Calculated properties

Compound	Symmetry	System	Method	Energy of formation [eV]
Ga4Te3S	P3m1, #156	point defect S_Te (q = 0) (site 3 of 3), -2% biaxial (0001) strain, 32-atom supercell, elemental reference states	PET-OMAD-S+D3(BJ) (machine-learned potential)	-0.85
AlInSc2N4	R-3m, #166	point defect V_Sc (q = 0), relative to the pure elements, supercell of 32 atoms	PBEsol	9.00